{"formula": "KPdH2Cl8", "sg": "P-1", "xc": "r2SCAN+rVV10", "hole mass (at 9° from a) [m_e]": 1.9, "hole mass (at 14° from the normal to the ac plane) [m_e]": 7.6, "hole mass (at 6° from the normal to the ab plane) [m_e]": 29}
{"formula": "trigonal CrTlTe2", "sg": "P-3m1, No. 164", "xc": "r2SCAN+rVV10", "plasma frequency [eV]": 1.53, "rms Fermi velocity [×10⁵ m/s]": 4.15, "resistivity times mean free path [×10⁻¹⁶ Ω m²]": 98.0, "lowest plasma frequency [eV]": 1.31, "highest plasma frequency [eV]": 1.64, "resistivity times mean free path along best axis [×10⁻¹⁶ Ω m²]": 79.1}
{"formula": "orthorhombic CoY2Si", "sg": "Amm2, No. 38", "xc": "r2SCAN", "mean spins with what they induce (Co) [μB]": 0.87}
{"formula": "monoclinic Zn2Ca3Sr4", "sg": "C2/m, No. 12", "xc": "r2SCAN", "formation energy [eV/atom]": -0.07}